Calculated properties

At the DD-r2SCAN level, a Sc–Si defect pair (Sc_Hf–Si_Hf) in polar orthorhombic HfO2 [Pca2_1] (in its lowest form at each charge) (remark: not checked against measurements) shows a relaxation volume of the defect with charge -2, electron chemical potential at the VBM of 4.8 Å^3 and a V_rel (q = -2, E_F = CBM) of 1.2 Å^3. According to HSE06-D3(BJ)//r2SCAN+rVV10 with a CCSD(T) cluster correction, the reaction O-AlMe(OiPr)* + N2H4 → O-Al(OiPr)(NHNH2)* + CH4 (co-reactant's ligand exchange; following O-H* + AlMe2(OiPr) → O-AlMe(OiPr)* + CH4; the grafted Al is bonded to one O and one OH of the surface) on α-cristobalite SiO2(101) surface with 4.9 single silanol groups/nm² (1.63 nm² cell) (remark: r2SCAN+rVV10 missed its lab check on barriers) has an intrinsic activation energy (adsorbed state to transition state) of 1.71 eV, a transition-state energy relative to the separated reactants of 0.77 eV and a reverse barrier height measured from the adsorbed product state of 1.64 eV.